DFT results

Q: What does PBEsol + Boltzmann transport with a constant relaxation time give for NiGa5 in I4/mcm (r2SCAN structure) (remark: the same calculation in r2SCAN missed its lab check on Hall coefficients for a constant mean free path; the mean Hall coefficient's sign depends on the scattering that is assumed; so anisotropic that a polycrystal's value can lie far from the mean)?
A: The ordinary weak-field Hall coefficient at 295 K (negative if electron-like) (field along a) is 3.44 ×10⁻¹⁰ m³/C, the ordinary weak-field Hall coefficient at 295 K (negative if electron-like) (field along c) is 3.66 ×10⁻¹⁰ m³/C and the ordinary weak-field Hall coefficient at 295 K (negative if electron-like) (averaged over directions) is 3.51 ×10⁻¹⁰ m³/C.

Task: estimate the PBEsol result for the step along [011] on the Al-terminated (100) surface of AlNi in #221 (from the stepped (5 -1 1) surface with 10.1 Å wide terraces, unreconstructed steps one layer high, edge termination most favoured by PBEsol at the middle of the chemical potential range, with 7-coordinate Al as its most undercoordinated atom, 1 Al missing per step period compared with the crystal and its terraces) (remark: the same calculation in r2SCAN+rVV10 missed its lab check).
Answer: step formation energy per period (chemical potentials midway between the pure elements' limits) 382 meV, step formation energy per length (chemical potentials midway between the pure elements' limits) 94.3 meV/Å, step formation energy per period (Ni-rich, at pure Ni's chemical potential) -298 meV and step formation energy per period (Al-rich, at pure Al's chemical potential) 1061 meV

Task: estimate the ωB97M-V//ωB97X-D3(BJ) result for the breakup of the free negative ion CuFCl⁻ into CuCl and F⁻ fragments (remark: not checked against measurements).
Answer: dissociation energy at 0 K 3.79 eV

Q: What does HSE06 give for a phosphorus-for-silicon substitution in β-N4Si3 (most favourable atomic arrangement for each defect charge) (remark: not checked against measurements)?
A: The lowest principal value of the elastic dipole (positive if it expands the crystal) (charge -1, Fermi level at the valence band top) is -5.2 eV, the middle principal value of the elastic dipole (positive if it expands the crystal) (charge -1, Fermi level at the valence band top) is 3.7 eV and the highest principal value of the elastic dipole (positive if it expands the crystal) (charge -1, Fermi level at the valence band top) is 10.3 eV.

Task: estimate the r2SCAN on r2SCAN+rVV10 geometries result for a Br atom (bonded to Hf, and to 3 Mo of the surface; one of 2 alike) of intact adsorbed HfBr4 on pristine Mo(110) (0.89 nm⁻² coverage) (remark: partly dissociated, with a bond stretched by over 18%).
Answer: Bader charge of Br (ground state) -0.60 e, Bader charge of Br (with the core hole, counting its charge) -0.10 e and adsorbate's gain of Bader electrons with the core hole (which overstates the charge transfer) 0.62

Task: estimate the rev-vdW-DF2 result for atomic O adlayer on Al-terminated Al3Ti(110) (simulation cell of 1.4 nm² in the surface plane) (remark: lies above a mixture of thinner and denser layers in rev-vdW-DF2).
Answer: work function (2.1 per nm²) 4.21 eV, mean Bader charge per adsorbate (2.1 per nm²) -1.65 e, work function (4.3 per nm²) 4.50 eV and work function (6.4 per nm²) 4.62 eV

Task: estimate the HSE06 result for substitutional tin (Sn_Zn) with additional hydrogen near the a-Al2O3/a-InGaZn4O7 heterointerface (distance from interface 1 into the amorphous InGaZn4O7: 6.8 Å) (remark: one site in one model; not checked against measurements).
Answer: passivation reaction energy (negative if exothermic) exchanging atoms with H2 molecules (Fermi level at mid-gap of amorphous InGaZn4O7) -1.22 eV

Task: estimate the r2SCAN on r2SCAN+rVV10 geometries result for an O atom (bonded to 2 Si of the surface) of reacted H2O2 (split into H2O (with no bond to the surface) and O (on Si)) on Si(100)(2×1) with 0.5 ML NH2 and 0.5 ML H paired on each dimer, with NH2 confined to one side of the row (0.85 nm⁻² coverage) (remark: other products may be lower).
Answer: Bader charge of O (ground state) -1.63 e, Bader charge of O (with the core hole, counting its charge) -0.95 e and adsorbate's gain of Bader electrons with the core hole (which overstates the charge transfer) 0.31

Q: What does ωB97X-D3(BJ) give for gaseous V(NEtMe) (name: (ethylmethylamido)vanadium)?
A: The V-N distance is 1.873 Å.

Task: estimate the r2SCAN result for Ir in #225 (under (111)[-1-12] shear, all other stress components relaxed) (remark: past the first instability in r2SCAN).
Answer: volume change (at 17.5% shear strain) 2.0 %, volume change (at 19.1% shear strain) 2.4 %, volume change (at 21% shear strain) 2.9 % and volume change (at 24.5% shear strain) 3.8 %

Q: What does PBE0-D3(BJ)//ωB97X-D3(BJ) give for the gas-phase dissociation Hdmap → (CH3)2NCH2CHCH3 + OH (parent molecule: 1-dimethylamino-2-propanol) (remark: not checked against measurements)?
A: The bond dissociation energy at 0 K is 3.97 eV.

Task: estimate the HSE06 result for a tantalum-for-hafnium substitution in HfO4Zr in #4 (atomically ordered alloy) (remark: spin-orbit coupling matters here, and is left out; less sure for a partly filled d or f shell; a charge may not be stable; the host's gap may be too narrow; this method missed its lab check).
Answer: transition level above valence band (0/-1) 5.08 eV, transition level below conduction band (0/-1) 0.67 eV, transition level above valence band (-1/-2) 5.08 eV, transition level below conduction band (-1/-2) 0.67 eV, transition level above valence band (-2/-3) 5.24 eV and transition level below conduction band (-2/-3) 0.50 eV

Task: estimate the scalar-relativistic r2SCAN result for a single gas-phase pair of neutral P and Ag atoms (lowest state identified, spin-unrestricted SCF).
Answer: expectation value of S² (1.2 Å apart) 2.01, expectation value of S² (1.3 Å apart) 2.01, expectation value of S² (1.4 Å apart) 2.01, expectation value of S² (1.5 Å apart) 2.01, expectation value of S² (1.6 Å apart) 2.01 and expectation value of S² (1.8 Å apart) 2.01

Task: estimate the ωB97M-V//ωB97X-D3(BJ) result for the gas-phase dissociative electron attachment e⁻ + HfCpH → HfCp⁻ + H (remark: not checked against measurements; a ground state's spin is unsure; spin-contaminated; a structure keeps a stray imaginary mode).
Answer: thermochemical threshold energy at 0 K 2.87 eV

Q: What does ωB97M-V//PBE0-D3(BJ) give for the gas-phase reaction HfCl3(Me-amd) → HfCl2(Me-amd) + Cl (Me-amd: N,N'-dimethylacetamidinato) (remark: not checked against measurements)?
A: The bond dissociation enthalpy at 298 K is 506.4 kJ/mol, the Gibbs energy of reaction at 298 K and 1 bar is 470 kJ/mol, the Gibbs energy of reaction at 500 K and 1 bar is 444 kJ/mol and the Gibbs energy of reaction at 700 K and 1 bar is 418 kJ/mol.

Task: estimate the r2SCAN result for t-Hf0.5Zr0.5O2:Ba (P42/nmc) with 6.25% Ba on the cation sublattice and 3.12% charge-compensating V_O on the O sublattice (coherent with the (111) plane of the polar phase at -2% biaxial strain, in its own most stable orientation, one SQS supercell (Hf15Zr15Ba2O62)) (remark: not checked against measurements; the tetragonal cell is distorted, and is tetragonal only on average).
Answer: mean optical permittivity 4.78

Task: estimate the binary-encounter-Bethe (BEB) theory on Hartree-Fock orbitals with an ωB97M-V threshold result for gaseous Mo(C4H6)(CO)3 (name: (butadiene)tricarbonylmolybdenum) (remark: not checked against measurements; Hartree-Fock's electronic state may differ from DFT's).
Answer: peak total electron-impact ionization cross section 22.7 Å² and electron energy at the peak of the ionization cross section 80 eV

Q: What does CCSD(T)//ωB97X-D3(BJ) give for the gas-phase reaction WF6 + Si(NH2)3 → WF5 + SiF(NH2)3 (second reactant: a molecular model of a K centre, which is a threefold Si with an unpaired electron; surface modeled: silicon nitride) (remark: not checked against measurements; the pair has a much lower bound form, so the molecule may stay on the site instead; strong spin-orbit coupling is left out)?
A: The reaction enthalpy at 298 K is -194.9 kJ/mol.

Q: What does HSE06+rVV10 on r2SCAN+rVV10 geometries give for one Mo atom on free-standing graphene with a four-atom vacancy (one C plus its three nearest neighbours removed) whose 6 rim atoms each carry one H (remark: not checked against measurements; may not be converged; leaving the opening costs more)?
A: The barrier to pass through the sheet from where it lands is 0.35 eV.

Task: estimate the r2SCAN+rVV10 result for polar orthorhombic (Pca21) HfO2 ((111) film at +1% biaxial strain, uniform polarization reversal with the polar and spacer layers swapping roles).
Answer: volume per cation site (at the transition state) 35.18 Å³ and theoretical band gap (at the transition state) 5.44 eV

Task: estimate the PBEsol on r2SCAN+rVV10 geometries result for a rutile cell of 8 TiO2 formula units in which 1 Sc and 1 Sb occupy Ti sites (most stable configuration found, fully relaxed, C2/m symmetry, ideal rutile axes, a ≤ b) (remark: not checked against measurements).
Answer: mean Born effective charge of Ti along a 5.95 e, mean Born effective charge of Ti along b 5.95 e, mean Born effective charge of Ti along c 6.87 e, mean Born effective charge of Sb along a 5.56 e, mean Born effective charge of Sb along b 5.56 e and mean Born effective charge of Sb along c 5.47 e

Q: What does LDA give for wurtzite GaN alloyed with La at 33.3% of the cation sites (cell and ions relaxed to zero stress, single Ga32La16N48 SQS cell) (remark: not checked against measurements)?
A: The electromechanical coupling kt² is 3.3 %.

Task: estimate the PBE0-D3(BJ) result for the gas-phase reaction BBr3(AsH3) → BBr3 + AsH3.
Answer: B-As distance to the leaving ligand in the reactant 2.092 Å, total Wiberg-Mayer bond order to the leaving ligand 0.83, relaxed force constant of the bond that breaks 112 N/m, Bader charge on the leaving ligand in the reactant 0.29 e and electronic dissociation energy to unrelaxed fragments 125 kJ/mol

Task: estimate the PBEsol on r2SCAN+rVV10 geometries result for the (010) 180° domain wall in orthorhombic Pca21 Zr0.821Ti0.179O2 (opposite tetragonal pattern on the two sides, polar layers in registry, local Pbca structure, one random alloy configuration, 168-site supercell) (remark: not checked against measurements).
Answer: wall energy 14 mJ/m² and mean barrier for the wall to move one step, held flat (with oxygen crossing the cation plane) 188 mJ/m²